When PrB6 (Pm-3m) is measured, a = 4.13 Å (cubic, X-ray diffraction).
Task: estimate the r²SCAN+D3 result for PrB₆ (Pm3̄m).
Answer: lattice constant a 4.127 Å